DFT results

| Crystal | Space group | Case | Theory | Maximum local spin moment [Bohr magnetons] |
|---|---|---|---|---|
| TlMnCl₃(010) | Pnma | 7.5 Å thick film | optPBE-vdW | 4.430 |
| Rb₂PuCl₆(10-10) | P-3m1 | 6.3 Å thick film | PBEsol+U | 3.997 |